Compound	Case	Functional	Remark	Core-level Hf 4f7/2 binding energy (from the vacuum level of the adsorbate-free surface, calibrated to one measured line) [eV]
HfO2(001) (monoclinic, hydroxylated, bridging OH at 7.6 nm⁻²)	surface Hf atom (bonded to 6 O; 1.5 Å below the adsorbate-free surface's top heavy atom) beside the adsorbed product of the step O-H* + (O)2Hf(NEtMe)2* → (O)3Hf(NEtMe)* + HNEtMe (earlier: Hf(NEtMe)4 binds at O-H and loses NEtMe as HNEtMe, then the grafted group loses NEtMe as HNEtMe to another O-H), at a coverage of 0.95/nm²	r2SCAN ΔSCF on r2SCAN+rVV10 geometries	its lab check passed, but had no case like this; its calibration, in a metal, may not carry over; the product may have lower forms; less sure for a transition metal in a compound	20.94